crystal; system; method; remark; result
hydroxylated monoclinic HfO2(-111) surface (terminal OH 2.3 nm⁻², bridging OH 2.3 nm⁻²) after OH-to-Br substitution of 0.8 nm⁻²; recoil ejection of Br from the surface, Br recoil perpendicular to and away from the surface, outermost site, 3 Br–Hf surface bonds, cell area 1.31 nm², 0 K; r2SCAN molecular dynamics; not checked against measurements; "estimated outward kinetic energy Ek retained by the bromine atom after ejection by a recoil of 5.966 eV 0.45 eV; estimated outward kinetic energy Ek retained by the bromine atom after ejection by a recoil of 7.398 eV 1.83 eV"
initially clean Ge(100)-p(2×2) (asymmetric dimers) with 3.1 Br/nm² added; recoil ejection of Br from the surface, T = 0 K, cell area A = 1.28 nm², outward recoil ⊥ surface, outermost Br bound to 1 surface Ge; r2SCAN molecular dynamics; not checked against measurements; "estimated outward kinetic energy Ek retained by the bromine atom after ejection by a recoil of 3.893 eV 0.14 eV; estimated outward kinetic energy Ek retained by the bromine atom after ejection by a recoil of 4.809 eV 1.21 eV"